Computed values

We ran r2SCAN + transition-state theory with r2SCAN vibrations on Pd2Si (No. 189) (exactly stoichiometric) (remark: this method missed its lab check on diffusion in compounds; the vibrations may not be converged with the k-points; the crystal distorts easily, so it may depend on the cell; may be far off, as the crystal is nearly unstable; a lower path may exist) and found that its prefactor of the net-transport (not tracer) diffusivity of Si (along c) is 4e-09 cm²/s.